B3LYP-D4/C-PCM with no outer waters gives aqueous [HfCl(OH)3(H2O)2] (distorted octahedral, singlet) a bond distance between Hf and Cl of 2.552 Å, a shortest Hf–O(hydroxo) bond distance of 1.995 Å, a longest Hf–O(hydroxo) distance of 2.008 Å and a Hf–OH2 bond length of 2.333 Å.